Simulation summary

compound; case; theory; remark; O 1s BE shift (initial state only) vs. mean O BE of the defect-free film [eV]; initial-state O 1s core-level shift (CLS) from the same atom's binding energy in the pristine structure [eV]
amorphous InGaZnO4 of low density (4.75 g/cm³); "O atom (bonded to 3 In and 1 Ga; 3.38 Å from the defect) at an O vacancy holding one H (charge +1; as H on metal; the missing O was bonded to 2 In and 1 Zn; nearest metals In at 1.7 Å, In at 2.4 Å, Ga at 3.1 Å, Zn at 3.3 Å and In at 3.6 Å)"; r2SCAN; "not checked against measurements; a learned potential made the glass; without the cell's charged background, about 0.2 eV higher per unit of positive charge; with the core hole its sign may differ"; -0.21; 0.13